According to HSE06 on r²SCAN geometries, an O atom (bonded to 1 In and 2 Ga; 3.82 Å from the defect) at interstitial H (charge +1; as a hydroxyl; nearest metals Ga at 2.4 Å, In at 2.6 Å, In at 2.7 Å, In at 3.0 Å and Ga at 3.1 Å) in non-crystalline In-Ga oxide of metal composition In:Ga = 1:2 (remark: such values missed their lab check; a learned potential made the glass) has a ¹⁷O QCC (C_Q) of 5.29 MHz.

At the optB88-vdW//rev-vdW-DF2 level, the reaction Ni(CH2CHCH2)2* → Ni(CH2CHCH2)(CH2CHCH)* + H* on Si-terminated NiSi2(111) precovered with 15.6 Ni per nm² (1.15 nm² cell) (remark: the same calculation in rev-vdW-DF2 missed its lab check on clean surfaces' barriers; the barrier may be too low, as DFT didn't follow the whole path; it binds differently on the clean surface) shows a ΔE_a,app (covered − clean), with gas-phase reference states of -0.15 eV.

According to LDA on r²SCAN+rVV10 geometries, the W/o-Hf0.5Zr0.5O2/W stack in short circuit ((001)-oriented Pca2_1 film, (110)-oriented metal) (8 cation planes thick, ordered alloy, bcc W strained to fit the film, abrupt single-domain model, polarization counted from cubic fluorite, with Mo in place of all the outermost cations and 1 O added for each outermost cation at its top interface) (remark: not checked against measurements; sensitive to spin) has an interface-averaged electron Schottky barrier in the up-polarized state minus that in the down-polarized state of -0.22 eV.

At the RPBE level, an fcc Cu bicrystal with substitutional W at its Σ5 (210)[001] symmetric tilt boundary (one W atom per 0.14 nm² of boundary, pulled along its normal at 0 K with the lateral lattice held, 30-site bicrystal 3.6 Å across at its narrowest with boundaries 12 Å apart) (remark: not checked against measurements) shows a relative change in ideal tensile strength σ_max from the clean-boundary value of 12.1 %.